Calculated properties

Within HSE06 on r2SCAN geometries, an O atom (bonded to 1 In, 2 Ga and 1 Zn; 2.85 Å from the defect) at an O vacancy (charge 0; the missing O was bonded to 2 Ga and 1 Zn; nearest metals Ga at 1.4 Å, Ga at 1.5 Å, Zn at 2.8 Å, In at 2.9 Å and In at 3.4 Å) in InGaZnO₄ with an amorphous structure (remark: such values missed their lab check; a learned potential made the glass; includes a lasting rearrangement of the glass; the sign means little, as η is near 1) is found to have a ¹⁷O quadrupole coupling constant (C_Q) of 3.06 MHz.